Relaxed structures from a DFT study of these cases:
- an O vacancy with added NH near the interface of amorphous La2O3 on amorphous SiO2
- an O vacancy near the interface of amorphous La2O3 on amorphous SiO2

They can include metastable forms and reference structures, such as a clean host or a free molecule. Learned potentials proposed many of the starting structures, and made any amorphous part.

A periodic cell (HLa36NO123Si35, charge +3, net moment 1 μB), relaxed in r2SCAN:
196
Lattice="11 0 0 0 11 0 0 0 26.0342" pbc="T T T"
O 4.762 5.774 0.16
O 0.951 8.114 0.346
O 5.813 8.141 0.262
La 1.38 0.819 0.441
La 8.781 2.969 0.624
O 7.441 10.927 0.581
La 10.527 6.183 0.684
O 10.012 0.469 0.782
O 2.831 3.253 0.773
O 0.19 3.479 0.874
O 3.03 10.387 1.088
La 2.915 7.08 1.348
O 6.164 3.256 1.419
O 8.826 5.038 2.05
La 7.219 9.078 2.41
O 5.389 10.648 2.376
O 1.031 6.061 2.511
La 6.488 5.353 2.605
O 8.67 2.1 2.741
O 1.393 1.016 2.945
O 9.465 8.693 2.9
O 4.159 5.704 2.953
La 6.422 1.627 3.144
La 2.703 3.837 3.216
La 10.056 0.085 3.28
O 2.779 8.321 3.352
La 3.184 10.635 3.46
O 6.441 7.492 3.932
O 4.216 2.255 4.13
La 9.678 3.94 4.094
La 0.292 7.66 4.063
O 6.998 3.919 4.407
O 7.734 10.591 4.414
O 1.018 3.67 4.772
La 4.074 7.16 4.929
O 0.465 9.943 4.873
O 10.097 1.716 5.05
O 3.504 5 5.603
O 10.065 5.782 5.6
La 1.271 1.506 5.691
La 5.27 3.548 5.944
La 7.597 8.511 5.947
O 1.798 7.392 5.953
O 3.097 10.705 6.101
La 8.364 1.076 6.407
La 1.363 5.182 6.639
O 5.493 8.036 6.839
O 6.154 1.682 6.977
La 1.387 9.401 7.013
O 7.527 10.223 7.529
O 1.704 2.831 7.609
O 8.797 3.139 7.591
O 9.07 7.926 7.73
La 5.004 10.459 7.736
O 10.709 0.294 7.816
La 8.903 5.586 7.783
O 5.417 4.386 8.295
O 2.996 9.107 8.629
O 10.891 5.115 8.653
O 2.709 5.644 8.859
La 10.692 2.576 8.972
La 4.684 7.019 9.035
La 9.284 9.818 9.116
La 6.948 2.796 9.182
La 3.363 3.425 9.179
O 4.758 1.353 9.342
O 5.43 9.192 9.76
O 8.916 1.348 10.004
O 8.196 4.702 9.974
H 4.613 1.046 10.247
La 1.069 6.04 10.471
O 1.374 3.351 10.626
O 0.271 8.546 10.58
La 2.496 9.447 10.826
O 5.994 6.734 11.189
O 3.112 7.277 11.176
O 8.526 9.808 11.392
O 4.119 3.728 11.586
O 3.459 0.611 11.721
O 6.468 2.308 11.664
La 6.337 8.966 11.742
La 7.972 5.419 12.043
La 8.578 1.207 12.204
N 4.429 10.878 12.32
Si 5.39 3.191 12.47
O 10.559 6.267 12.635
La 2.04 2.74 12.668
La 10.204 8.766 12.746
La 4.278 6.16 12.844
O 0.161 1.476 13.039
O 8.903 3.433 13.142
O 6.021 4.515 13.133
O 1.853 5.104 13.089
O 1.527 9.71 13.131
O 8.102 7.634 13.323
O 4.623 2.269 13.645
Si 0.506 5.668 13.815
Si 4.656 0.663 13.896
O 5.615 7.824 13.931
O 9.519 10.749 13.951
Si 10.626 0.815 14.445
O 6.075 0.206 14.527
O 3.279 0.272 14.628
Si 7.09 7.765 14.601
Si 2.017 10.209 14.58
Si 9.44 3.529 14.662
O 10.763 4.505 14.673
O 0.929 6.885 14.854
O 9.912 2.072 15.228
O 0.818 0.074 15.283
O 3.48 6.334 15.388
O 2.523 8.9 15.398
O 7.422 9.141 15.4
O 8.234 4.101 15.589
O 7.37 6.573 15.652
Si 2.204 7.362 15.746
Si 6.708 10.487 15.889
O 5.609 4.742 16.119
Si 7.205 5.119 16.32
O 7.778 0.426 16.64
Si 4.202 5.385 16.574
O 5.44 10.204 16.842
O 3.079 4.269 16.903
O 2.054 7.288 17.353
O 0.951 2.872 17.702
O 4.451 6.372 17.828
O 7.585 5.136 17.901
Si 8.269 1.136 18.012
O 9.877 1.322 18.074
Si 2.364 3.509 18.149
O 7.54 2.572 18.155
Si 3.314 7.398 18.397
Si 5.181 9.844 18.4
O 3.902 8.879 18.482
O 3.407 2.361 18.591
Si 10.738 2.533 18.73
Si 8.116 3.926 18.845
O 9.736 3.807 18.896
O 6.526 9.126 18.995
O 4.842 0.207 19.203
O 7.861 0.303 19.324
O 1.968 4.522 19.36
Si 3.771 1.281 19.735
O 2.863 6.92 19.846
Si 7.597 9.866 19.976
O 2.435 0.505 20.215
O 0.37 2.15 20.183
O 9.034 9.158 20.252
O 7.558 4.064 20.356
Si 2.508 5.501 20.524
Si 1.104 0.968 21.025
O 4.414 2.128 20.968
O 3.846 4.786 21.08
O 0.043 10.769 21.113
O 0.348 8.179 21.228
Si 10.265 9.378 21.309
O 6.785 10.06 21.36
O 1.496 5.89 21.74
Si 4.402 3.487 21.833
Si 7.439 3.82 21.937
Si 1.355 7.439 22.259
O 2.893 8.029 22.283
O 8.039 2.375 22.421
O 5.872 3.821 22.39
O 1.644 1.471 22.478
O 8.123 5.048 22.725
O 9.591 9.412 22.775
Si 6.333 10.022 22.872
O 3.512 3.259 23.182
O 4.787 9.624 23.177
O 6.445 0.493 23.547
Si 3.896 8.293 23.497
Si 2.479 2.085 23.717
O 7.207 8.952 23.714
Si 7.6 1.629 23.801
O 0.845 7.712 23.775
O 4.921 7.11 23.895
Si 8.796 8.69 23.951
O 9.085 7.116 24.055
Si 8.372 5.658 24.192
O 8.852 0.876 24.534
O 3.399 1.215 24.733
O 1.392 2.862 24.675
O 0.979 10.282 24.779
O 7.017 2.686 24.851
O 3.061 8.608 24.875
O 6.973 5.939 25.007
Si 1.351 8.764 24.96
O 9.309 4.785 25.131
Si 5.648 6.834 25.345
O 9.166 9.324 25.397
La 4.935 3.538 25.528
O 1.63 5.415 25.783
Si 8.869 10.867 25.855
Si 1.503 3.845 26.024
La 4.881 10.474 25.991

A periodic cell (HLa36NO123Si35, charge +4), relaxed in r2SCAN:
196
Lattice="11 0 0 0 11 0 0 0 26.0342" pbc="T T T"
O 4.796 5.776 0.201
O 5.831 8.146 0.268
La 1.365 0.819 0.425
O 0.943 8.099 0.352
La 8.772 2.963 0.611
La 10.529 6.156 0.647
O 7.434 10.932 0.591
O 10.004 0.467 0.793
O 2.837 3.251 0.762
O 0.195 3.482 0.858
O 3.018 10.403 1.092
La 2.912 7.063 1.338
O 6.162 3.256 1.411
O 8.816 5.034 2.041
La 7.191 9.073 2.393
O 5.376 10.64 2.384
O 1.028 6.041 2.5
La 6.469 5.349 2.59
O 8.659 2.095 2.741
O 9.429 8.717 2.939
O 1.38 1.043 2.951
O 4.141 5.682 2.98
La 6.402 1.631 3.122
La 2.667 3.817 3.186
La 10.033 0.099 3.277
O 2.765 8.315 3.337
La 3.161 10.635 3.446
O 6.416 7.499 3.944
La 0.28 7.654 4.013
O 4.196 2.259 4.134
La 9.65 3.935 4.083
O 6.978 3.902 4.403
O 7.707 10.599 4.458
O 1.003 3.672 4.771
O 0.492 9.958 4.842
La 4.055 7.158 4.919
O 10.069 1.716 5.069
O 10.024 5.761 5.609
La 1.249 1.512 5.686
O 3.501 5.024 5.666
La 5.241 3.545 5.928
O 1.751 7.384 5.91
La 7.579 8.529 5.928
O 3.089 10.71 6.137
La 8.317 1.079 6.406
La 1.334 5.184 6.625
O 5.483 8.04 6.882
O 6.106 1.687 7.021
La 1.343 9.387 6.962
O 1.661 2.83 7.621
O 8.739 3.146 7.6
O 7.484 10.226 7.57
O 9.082 7.945 7.698
La 4.967 10.455 7.722
O 10.683 0.297 7.811
La 8.876 5.6 7.754
O 5.374 4.393 8.329
O 10.854 5.12 8.641
O 2.937 8.943 8.551
O 2.684 5.629 8.862
La 10.643 2.595 8.969
La 4.634 6.977 8.986
La 9.297 9.827 9.091
La 6.911 2.804 9.179
La 3.32 3.408 9.173
O 4.669 1.327 9.38
O 5.151 9.309 9.897
O 8.878 1.356 10.01
O 8.181 4.673 9.988
H 4.821 0.981 10.264
La 1.038 6.047 10.448
O 1.323 3.388 10.648
O 0.285 8.538 10.567
La 2.531 9.396 10.73
O 6.01 6.763 11.134
O 3.102 7.256 11.168
O 8.533 9.791 11.374
O 4.068 3.667 11.601
O 6.348 2.148 11.732
La 6.355 8.937 11.716
O 3.524 0.552 11.846
La 8.003 5.432 12.034
La 8.562 1.188 12.204
N 4.483 10.992 12.426
Si 5.349 3.168 12.484
O 10.546 6.283 12.64
La 1.947 2.84 12.704
La 10.227 8.777 12.722
La 4.28 6.168 12.831
O 0.144 1.467 13.005
O 6.032 4.507 13.046
O 8.887 3.419 13.118
O 1.866 5.18 13.066
O 1.631 9.757 13.079
O 8.118 7.645 13.309
O 4.573 2.358 13.751
Si 0.506 5.69 13.808
O 5.628 7.84 13.891
O 9.541 10.727 13.944
Si 4.716 0.782 14.06
Si 10.636 0.809 14.423
O 6.154 0.337 14.605
Si 9.448 3.518 14.632
O 10.817 4.441 14.591
Si 7.101 7.783 14.582
Si 2.053 10.198 14.567
O 3.363 0.209 14.679
O 0.905 6.869 14.886
O 0.862 0.096 15.237
O 9.909 2.059 15.204
O 3.481 6.326 15.371
O 2.501 8.877 15.383
O 7.422 9.172 15.356
O 8.273 4.147 15.556
O 7.366 6.6 15.644
Si 2.201 7.341 15.757
Si 6.763 10.509 15.929
O 5.631 4.749 16.079
Si 7.223 5.137 16.306
Si 4.221 5.377 16.556
O 7.859 0.382 16.702
O 5.466 10.232 16.838
O 3.107 4.253 16.88
O 2.077 7.275 17.361
O 0.971 2.883 17.704
O 4.475 6.362 17.807
O 7.6 5.134 17.884
Si 8.314 1.133 18.065
O 9.918 1.323 18.117
O 7.577 2.571 18.144
Si 2.389 3.514 18.143
Si 3.349 7.391 18.394
Si 5.204 9.853 18.396
O 3.936 8.874 18.451
O 3.426 2.363 18.588
Si 10.768 2.553 18.75
Si 8.137 3.932 18.839
O 9.758 3.823 18.897
O 6.563 9.148 18.969
O 4.853 0.206 19.203
O 2.001 4.547 19.336
O 7.881 0.33 19.386
Si 3.779 1.278 19.734
O 2.916 6.927 19.851
Si 7.61 9.869 19.99
O 2.44 0.502 20.202
O 0.406 2.181 20.202
O 7.568 4.062 20.346
O 9.044 9.159 20.264
Si 2.533 5.509 20.518
Si 1.118 0.971 21.024
O 4.42 2.12 20.971
O 3.857 4.78 21.083
O 0.04 10.786 21.111
O 0.368 8.196 21.232
Si 10.277 9.387 21.317
O 6.762 10.017 21.358
O 1.508 5.899 21.724
Si 4.414 3.481 21.832
Si 7.451 3.822 21.928
Si 1.365 7.441 22.259
O 2.904 8.03 22.296
O 8.054 2.381 22.422
O 5.885 3.816 22.386
O 1.668 1.452 22.479
O 8.127 5.059 22.71
O 9.605 9.409 22.786
Si 6.339 10.002 22.879
O 3.53 3.251 23.186
O 4.796 9.614 23.216
O 6.463 0.481 23.535
Si 3.899 8.283 23.517
Si 2.495 2.076 23.713
O 7.218 8.932 23.714
Si 7.607 1.626 23.794
O 0.852 7.699 23.779
O 4.914 7.092 23.919
Si 8.807 8.684 23.958
O 9.102 7.109 24.078
Si 8.376 5.654 24.182
O 8.855 0.881 24.545
O 3.409 1.208 24.736
O 1.401 2.853 24.665
O 7.011 2.676 24.846
O 0.974 10.27 24.786
O 3.059 8.599 24.894
O 6.979 5.931 25.003
Si 1.347 8.751 24.965
O 9.307 4.762 25.112
Si 5.664 6.833 25.358
O 9.16 9.325 25.406
La 4.942 3.55 25.504
O 1.645 5.409 25.766
Si 8.862 10.867 25.861
Si 1.511 3.84 26.007
La 4.866 10.481 25.977

A periodic cell (HLa36NO123Si35, charge +5, net moment 1 μB), relaxed in r2SCAN:
196
Lattice="11 0 0 0 11 0 0 0 26.0342" pbc="T T T"
O 5.952 8.222 0.19
La 1.306 0.804 0.314
O 4.803 5.877 0.351
O 0.964 8.072 0.438
O 2.895 3.316 0.54
O 7.399 0.094 0.65
La 10.444 6.202 0.595
La 8.755 2.961 0.66
O 9.978 0.403 0.861
O 0.245 3.409 0.891
O 2.993 10.504 1.07
O 6.117 3.279 1.401
La 2.81 6.885 1.453
O 8.847 5.061 2.034
La 7.25 9.054 2.296
O 5.368 10.486 2.374
O 0.826 5.942 2.562
O 8.773 2.2 2.842
La 6.528 5.227 2.788
O 1.455 1.185 2.913
La 2.844 3.482 2.925
La 6.423 1.531 3.009
O 4.185 5.438 3.333
O 2.73 8.238 3.308
O 9.42 8.792 3.321
La 10.137 0.191 3.356
La 3.16 10.601 3.39
La 10.29 4.078 3.811
O 6.496 7.489 3.807
O 4.185 2.012 4.065
La 0.373 7.683 4.153
O 7.727 10.824 4.289
O 6.788 3.646 4.558
O 1.586 3.753 4.824
La 4.291 7.344 4.949
O 0.701 10.075 4.956
O 10.364 1.904 5.113
O 10.344 5.692 5.497
La 1.515 1.559 5.704
La 7.877 8.787 5.752
La 4.968 3.547 5.911
La 8.205 1.612 6.001
O 1.878 7.476 6.02
O 3.328 10.684 6.107
O 4.085 5.664 6.456
O 5.765 8.329 6.7
La 1.648 5.251 6.755
O 6.072 1.86 6.958
La 1.597 9.484 7.029
O 7.797 10.6 7.31
O 9.248 8.075 7.513
La 5.255 10.607 7.505
O 1.999 2.883 7.594
O 8.891 3.193 7.605
La 9.107 5.666 7.687
O 0.232 0.246 8.081
O 5.396 4.302 8.503
O 0.048 5.139 8.582
La 4.8 6.608 8.695
O 3.493 9.007 8.704
La 10.833 2.539 8.919
La 9.418 9.972 9.001
O 2.816 5.53 9.064
La 7.081 2.838 9.15
O 5.015 1.222 9.368
La 3.463 3.231 9.383
O 4.675 9.161 9.577
O 8.238 4.878 9.855
O 9.072 1.396 10.004
H 4.875 0.87 10.254
O 0.228 8.604 10.537
La 1.094 5.917 10.586
O 1.367 3.304 10.677
O 5.951 6.777 11.047
La 2.382 9.427 10.951
O 8.35 9.789 11.225
O 2.906 7.304 11.407
O 6.475 2.431 11.625
O 3.423 0.631 11.684
O 4.053 3.758 11.721
La 6.239 8.864 11.655
La 7.95 5.418 11.985
La 8.551 1.22 12.171
N 4.406 10.897 12.267
Si 5.391 3.23 12.515
O 10.496 6.277 12.664
La 10.094 8.762 12.659
La 1.993 2.704 12.783
La 4.173 6.139 12.902
O 0.102 1.458 13.023
O 8.868 3.446 13.091
O 6.01 4.577 13.142
O 1.76 5.067 13.132
O 1.43 9.718 13.122
O 7.988 7.667 13.209
O 4.671 2.247 13.664
O 5.555 7.881 13.828
Si 4.623 0.637 13.877
Si 0.423 5.667 13.862
O 9.457 10.719 13.879
Si 10.546 0.79 14.42
O 6.004 0.119 14.521
O 3.195 0.295 14.548
Si 7.019 7.761 14.536
Si 9.352 3.515 14.636
Si 1.941 10.214 14.573
O 10.662 4.504 14.701
O 0.867 6.878 14.888
O 9.801 2.04 15.172
O 0.738 0.072 15.272
O 3.425 6.359 15.401
O 2.462 8.911 15.378
O 7.383 9.093 15.38
O 8.12 4.047 15.542
O 7.288 6.518 15.526
Si 2.141 7.379 15.768
Si 6.648 10.426 15.891
O 5.518 4.743 16.106
Si 7.121 5.092 16.274
O 7.704 0.386 16.627
Si 4.127 5.392 16.595
O 5.393 10.109 16.847
O 2.995 4.285 16.905
O 2.002 7.322 17.371
O 0.9 2.864 17.682
O 7.522 5.11 17.851
O 4.382 6.369 17.851
Si 8.216 1.109 17.987
O 9.82 1.315 17.992
O 7.471 2.538 18.146
Si 2.304 3.5 18.151
Si 3.251 7.397 18.433
Si 5.142 9.817 18.424
O 3.855 8.869 18.549
O 3.365 2.361 18.575
Si 10.672 2.51 18.685
Si 8.052 3.904 18.811
O 9.672 3.785 18.86
O 6.487 9.112 19.037
O 4.814 0.212 19.174
O 7.873 0.267 19.311
O 1.911 4.486 19.386
Si 3.728 1.27 19.709
O 2.779 6.9 19.869
Si 7.557 9.864 20.007
O 0.281 2.09 20.136
O 2.39 0.489 20.176
O 7.51 4.044 20.338
O 8.961 9.131 20.375
Si 2.457 5.471 20.54
Si 1.05 0.938 20.979
O 4.367 2.109 20.959
O 3.816 4.775 21.082
O 0.017 10.72 21.145
O 0.29 8.127 21.322
Si 10.226 9.345 21.39
O 6.708 10.144 21.363
Si 4.371 3.469 21.816
O 1.468 5.838 21.787
Si 7.409 3.795 21.916
Si 1.315 7.376 22.321
O 2.846 7.991 22.346
O 1.593 1.49 22.415
O 8.002 2.347 22.422
O 5.843 3.795 22.4
O 8.096 5.025 22.718
O 9.61 9.384 22.892
Si 6.298 9.999 22.876
O 3.5 3.242 23.189
O 4.762 9.588 23.23
Si 3.859 8.261 23.545
O 6.458 0.437 23.631
O 7.172 8.868 23.632
Si 2.429 2.073 23.657
Si 7.599 1.609 23.812
O 0.832 7.607 23.865
O 4.85 7.058 23.983
Si 8.733 8.665 24.005
Si 8.311 5.606 24.198
O 9.015 7.085 24.196
O 8.865 0.891 24.578
O 1.31 2.855 24.599
O 3.277 1.128 24.659
O 0.864 10.178 24.816
O 7.024 2.678 24.859
O 3.038 8.608 24.933
O 6.876 5.831 24.989
Si 1.333 8.69 25.018
O 9.257 4.727 25.132
La 5.026 3.701 25.393
Si 5.656 6.865 25.405
O 8.981 9.321 25.485
O 1.533 5.421 25.76
Si 1.468 3.837 25.925
La 4.818 10.492 25.928
Si 8.811 10.899 25.903

A periodic cell (HLa36NO123Si35, charge +6, net moment 2 μB), relaxed in r2SCAN:
196
Lattice="11 0 0 0 11 0 0 0 26.0342" pbc="T T T"
O 5.866 8.221 0.234
La 1.337 0.805 0.289
O 4.798 5.852 0.339
O 0.913 8.097 0.407
La 10.491 6.143 0.542
O 7.384 0.036 0.596
La 8.732 2.967 0.618
O 2.881 3.238 0.574
O 9.972 0.428 0.829
O 0.226 3.464 0.853
O 3.049 10.506 1.062
O 6.097 3.26 1.415
La 2.829 7.007 1.41
O 8.823 5.092 1.997
La 7.118 9.159 2.316
O 5.402 10.644 2.516
La 6.45 5.367 2.605
O 0.817 6.042 2.562
O 8.72 2.194 2.809
O 1.454 1.217 2.872
La 2.753 3.638 2.951
La 6.434 1.728 3.144
O 4.085 5.595 3.195
La 10.206 0.319 3.293
O 2.713 8.315 3.321
La 3.162 10.666 3.401
O 9.264 8.917 3.548
O 6.436 7.545 3.824
La 10.08 4.152 3.898
O 4.085 2.198 4.192
La 0.412 7.714 4.162
O 7.929 10.607 4.334
O 6.744 3.916 4.379
O 1.423 3.851 4.827
La 4.237 7.327 4.934
O 0.736 10.118 4.907
O 10.351 1.935 5.028
O 10.208 5.824 5.508
La 1.54 1.666 5.666
La 7.849 8.528 5.851
La 5.146 3.58 5.951
O 1.827 7.521 6.019
O 3.334 10.709 6.095
La 8.557 1.232 6.349
O 4.006 5.6 6.408
O 6.309 1.738 6.807
La 1.631 5.273 6.784
O 5.713 8.182 6.761
La 1.569 9.574 6.988
O 7.731 10.323 7.431
La 5.271 10.57 7.484
O 1.967 2.875 7.616
O 8.963 3.132 7.634
O 9.198 7.942 7.684
O 10.948 0.317 7.832
La 9.097 5.595 7.773
O 5.472 4.288 8.432
O 0.065 5.093 8.637
La 4.817 6.636 8.686
O 3.461 9.034 8.698
La 10.85 2.531 8.998
O 2.838 5.529 9.058
La 9.434 9.833 9.116
La 7.112 2.798 9.174
O 5.005 1.243 9.271
La 3.483 3.263 9.374
O 4.655 9.165 9.564
O 8.284 4.76 9.915
O 9.058 1.342 10.02
H 4.823 0.872 10.145
La 1.127 5.871 10.628
O 0.232 8.676 10.557
O 1.422 3.296 10.701
O 5.991 6.773 11.008
La 2.426 9.397 10.995
O 8.38 9.76 11.289
O 2.924 7.266 11.434
O 3.486 0.618 11.647
O 6.485 2.398 11.611
O 4.08 3.752 11.707
La 6.266 8.838 11.675
La 7.985 5.399 12.024
La 8.563 1.199 12.208
N 4.446 10.879 12.26
Si 5.413 3.213 12.501
O 10.524 6.258 12.66
La 10.129 8.751 12.736
La 2.044 2.676 12.817
La 4.194 6.114 12.941
O 0.13 1.466 13.042
O 8.883 3.426 13.113
O 6.036 4.557 13.131
O 1.458 9.72 13.144
O 1.774 5.035 13.158
O 8.014 7.647 13.231
O 4.691 2.237 13.65
O 5.577 7.861 13.827
Si 4.662 0.626 13.869
Si 0.437 5.654 13.877
O 9.498 10.718 13.911
Si 10.582 0.799 14.445
O 6.049 0.117 14.504
O 3.233 0.291 14.541
Si 7.037 7.747 14.553
Si 1.975 10.217 14.594
Si 9.36 3.51 14.662
O 10.653 4.52 14.728
O 0.879 6.893 14.87
O 9.829 2.041 15.196
O 0.783 0.089 15.29
O 3.428 6.356 15.402
O 2.486 8.911 15.395
O 7.396 9.085 15.386
O 7.297 6.502 15.534
O 8.113 4.03 15.551
Si 2.148 7.379 15.773
Si 6.662 10.421 15.893
O 5.512 4.738 16.095
Si 7.116 5.079 16.283
O 7.71 0.375 16.643
Si 4.123 5.382 16.599
O 5.381 10.115 16.816
O 2.986 4.276 16.889
O 1.996 7.309 17.371
O 0.885 2.864 17.675
O 7.51 5.104 17.856
O 4.376 6.356 17.856
Si 8.209 1.104 18.007
O 9.813 1.307 18.012
Si 2.292 3.498 18.141
O 7.463 2.533 18.151
Si 3.248 7.394 18.431
Si 5.135 9.817 18.396
O 3.852 8.866 18.524
O 3.352 2.359 18.566
Si 10.665 2.51 18.689
Si 8.043 3.9 18.815
O 9.662 3.782 18.869
O 6.488 9.11 18.988
O 4.811 0.209 19.154
O 7.854 0.269 19.334
O 1.904 4.493 19.369
Si 3.724 1.264 19.693
O 2.776 6.907 19.87
Si 7.551 9.839 19.982
O 0.29 2.096 20.136
O 2.391 0.479 20.167
O 7.488 4.049 20.334
O 8.963 9.113 20.33
Si 2.453 5.47 20.527
O 4.365 2.103 20.945
Si 1.047 0.927 20.962
O 3.816 4.773 21.058
O 0.009 10.713 21.116
O 0.288 8.121 21.295
Si 10.22 9.336 21.35
O 6.695 10.058 21.348
Si 4.365 3.467 21.792
O 1.47 5.834 21.78
Si 7.39 3.813 21.911
Si 1.31 7.375 22.298
O 2.839 7.999 22.341
O 1.586 1.466 22.409
O 8 2.377 22.427
O 5.826 3.791 22.403
O 8.051 5.061 22.705
O 9.589 9.378 22.848
Si 6.3 9.973 22.865
O 3.485 3.246 23.165
O 4.761 9.583 23.255
Si 3.844 8.257 23.546
O 6.455 0.431 23.583
Si 2.427 2.071 23.629
O 7.169 8.868 23.669
Si 7.581 1.611 23.793
O 0.814 7.61 23.843
O 4.838 7.054 23.984
Si 8.747 8.662 23.987
Si 8.299 5.623 24.183
O 9.033 7.084 24.183
O 8.851 0.905 24.562
O 3.298 1.138 24.635
O 1.325 2.85 24.593
O 0.88 10.202 24.782
O 6.972 2.647 24.861
O 3.015 8.598 24.932
O 6.888 5.869 25.015
Si 1.307 8.701 24.985
O 9.237 4.707 25.091
La 4.978 3.678 25.374
Si 5.637 6.869 25.405
O 9.034 9.324 25.454
O 1.631 5.409 25.772
Si 1.497 3.825 25.923
La 4.831 10.556 25.86
Si 8.813 10.892 25.87

A periodic cell (HLa36NO123Si35, charge +6), relaxed in r2SCAN:
196
Lattice="11 0 0 0 11 0 0 0 26.0342" pbc="T T T"
O 5.925 8.264 0.194
La 1.32 0.791 0.331
O 4.801 5.921 0.443
O 0.87 8.116 0.351
O 2.933 3.284 0.534
La 8.766 2.941 0.646
La 10.481 6.15 0.559
O 7.421 0.116 0.655
O 9.995 0.403 0.856
O 0.275 3.465 0.894
O 2.955 10.368 1.069
La 2.771 7.132 1.316
O 6.165 3.326 1.406
O 8.913 5.058 2.051
La 7.255 9.086 2.282
O 5.36 10.535 2.332
O 0.92 6.035 2.506
O 8.809 2.203 2.841
La 6.618 5.237 2.823
O 1.476 1.196 2.897
La 2.902 3.577 2.903
La 6.428 1.545 2.977
O 2.784 8.238 3.314
La 10.148 0.196 3.363
O 9.415 8.813 3.363
La 3.179 10.611 3.381
O 4.411 5.229 3.687
La 10.309 4.053 3.8
O 6.503 7.522 3.797
O 4.194 2.05 4.055
La 0.385 7.676 4.139
O 7.706 10.848 4.264
O 6.917 3.626 4.608
O 1.605 3.793 4.788
O 0.742 10.095 4.932
La 4.318 7.331 4.968
O 10.392 1.905 5.143
O 10.353 5.686 5.494
La 1.581 1.604 5.638
La 7.866 8.817 5.726
La 4.993 3.635 5.832
La 8.174 1.677 5.95
O 1.868 7.487 6.016
O 3.353 10.731 6.107
O 4.076 5.706 6.554
La 1.63 5.268 6.748
O 5.751 8.373 6.687
O 6.054 1.914 6.971
La 1.614 9.518 6.991
O 7.792 10.636 7.296
O 9.202 8.068 7.509
La 5.261 10.653 7.505
O 1.952 2.886 7.579
O 8.868 3.19 7.615
La 9.093 5.665 7.659
O 0.26 0.16 8.22
O 5.386 4.338 8.59
O 0.024 5.138 8.567
La 4.774 6.628 8.7
O 3.519 9.039 8.707
La 10.81 2.514 8.901
La 9.377 9.964 8.973
La 7.065 2.846 9.135
O 2.776 5.547 9.092
O 4.976 1.261 9.42
La 3.43 3.267 9.352
O 4.674 9.199 9.614
O 8.243 4.86 9.883
O 9.027 1.393 10.005
H 5.129 1.042 10.344
La 1.035 5.931 10.56
O 0.221 8.475 10.566
O 1.309 3.313 10.691
La 2.303 9.37 10.869
O 5.952 6.775 11.069
O 8.363 9.76 11.236
O 2.927 7.328 11.38
La 6.254 8.846 11.637
O 3.995 3.638 11.734
O 3.469 0.572 11.822
O 6.32 2.157 11.758
La 7.968 5.424 11.99
La 8.546 1.182 12.173
N 4.408 10.997 12.393
Si 5.329 3.159 12.553
O 10.441 6.268 12.698
La 10.072 8.739 12.68
La 1.869 2.808 12.81
La 4.18 6.139 12.872
O 0.08 1.42 13.015
O 6.006 4.524 13.049
O 8.84 3.409 13.075
O 1.761 5.152 13.082
O 1.499 9.75 13.09
O 7.961 7.681 13.205
O 4.576 2.323 13.815
O 5.529 7.9 13.817
Si 0.411 5.663 13.857
O 9.464 10.674 13.899
Si 4.658 0.739 14.076
Si 10.544 0.758 14.422
Si 6.992 7.775 14.534
O 3.265 0.185 14.624
O 6.077 0.233 14.595
Si 9.359 3.479 14.61
O 10.743 4.382 14.605
Si 1.951 10.169 14.583
O 0.823 6.824 14.935
O 9.781 2.003 15.165
O 0.764 0.061 15.257
O 3.413 6.312 15.379
O 2.419 8.846 15.37
O 7.366 9.109 15.367
O 8.173 4.094 15.52
O 7.267 6.531 15.515
Si 2.126 7.316 15.783
Si 6.691 10.444 15.94
O 5.541 4.718 16.063
Si 7.136 5.099 16.264
Si 4.144 5.349 16.567
O 7.771 0.347 16.695
O 5.395 10.155 16.842
O 3.025 4.229 16.873
O 2.017 7.263 17.384
O 0.908 2.853 17.68
O 7.528 5.112 17.839
O 4.407 6.328 17.819
Si 8.24 1.112 18.048
O 9.843 1.309 18.057
O 7.496 2.546 18.142
Si 2.32 3.482 18.14
Si 3.288 7.359 18.421
Si 5.144 9.815 18.415
O 3.879 8.837 18.496
O 3.369 2.344 18.59
Si 10.691 2.528 18.71
Si 8.068 3.916 18.811
O 9.688 3.804 18.856
O 6.511 9.127 18.992
O 4.794 0.185 19.192
O 1.929 4.506 19.34
O 7.851 0.304 19.38
Si 3.714 1.248 19.727
O 2.851 6.883 19.873
Si 7.549 9.863 20.009
O 2.368 0.474 20.183
O 0.311 2.138 20.164
O 7.523 4.055 20.337
O 8.96 9.139 20.354
Si 2.461 5.46 20.525
Si 1.042 0.95 20.994
O 4.357 2.076 20.981
O 3.78 4.731 21.106
O 10.974 10.763 21.156
O 0.315 8.173 21.259
Si 10.221 9.361 21.37
O 6.668 10.071 21.355
O 1.439 5.851 21.736
Si 4.364 3.437 21.833
Si 7.404 3.804 21.914
Si 1.31 7.391 22.263
O 2.854 7.972 22.33
O 1.606 1.482 22.428
O 8 2.36 22.427
O 5.838 3.792 22.391
O 8.061 5.044 22.728
O 9.6 9.351 22.873
Si 6.293 9.962 22.878
O 3.527 3.203 23.228
O 4.758 9.562 23.262
O 6.478 0.406 23.615
Si 3.838 8.241 23.552
O 7.165 8.828 23.631
Si 2.436 2.047 23.677
Si 7.593 1.603 23.805
O 0.792 7.634 23.795
O 4.805 7.034 24.039
Si 8.73 8.65 24.002
Si 8.285 5.608 24.211
O 9.013 7.074 24.233
O 8.871 0.912 24.578
O 1.324 2.839 24.618
O 3.265 1.082 24.68
O 0.837 10.233 24.752
O 6.991 2.65 24.862
O 2.975 8.605 24.91
Si 1.266 8.734 24.933
O 6.855 5.843 25.024
O 9.221 4.702 25.13
La 5.047 3.752 25.398
Si 5.64 6.882 25.451
O 8.975 9.334 25.469
O 1.609 5.424 25.736
Si 1.515 3.841 25.924
La 4.804 10.513 25.909
Si 8.825 10.908 25.893
